{"compound": "Zr at the Σ9 (221)[1-10] symmetric tilt grain boundary in fcc Rh", "system": "most stable site, one solute atom per 0.87 nm²", "method": "DFT (r2SCAN)", "nearest Rh neighbour distance from the Zr solute [Å]": 2.51, "net Bader charge of the Zr solute [e]": 1.75, "volume of the Voronoi polyhedron around the Zr solute [Å³]": 16.1}